DFT (r2SCAN) predicts that Li substituting for Hf (Li_Hf) in ferroelectric orthorhombic HfO2 has a Bader charge of the Li atom in charge state +3 of 0.91 e.
DFT (r2SCAN) gives Li substituting for Ga (Li_Ga) in ordered Ga0.875Al0.125As in F-43m (ordered alloy, 24g site, CN = 4 (As), mean bond 2.46 Å) a Bader charge of the Li atom in charge state -2 of 0.84 e.